| Compound | Space group | Method | Result |
|---|---|---|---|
| Hg2NiTeO6 | No. 148 | r²SCAN | mass density 9.58 g cm⁻³; E_hull (compound itself excluded from the hull) 44 meV/atom; cohesive energy per atom 3.31 eV atom⁻¹ |
| Mg2HgZnS4 (magnesium mercury zinc sulfide) | No. 121 | r²SCAN | atomic volume 23 Å³/atom |